{"compound": "gas-phase dissociative electron attachment e⁻ + Ag(dmae) → Ag⁻ + dmae", "system": "dmae: 2-dimethylaminoethoxo", "method": "ωB97M-V//ωB97X-D3(BJ)", "remark": "not checked against measurements", "thermochemical threshold at 0 K [eV]": 1.19}
{"compound": "gas-phase dissociative electron attachment e⁻ + HfCp(OMe)3 → HfCp(OMe)2 + OCH3⁻", "method": "r2SCAN-D4//ωB97X-D3(BJ)", "remark": "not checked against measurements", "thermochemical threshold at 0 K [eV]": 3.26}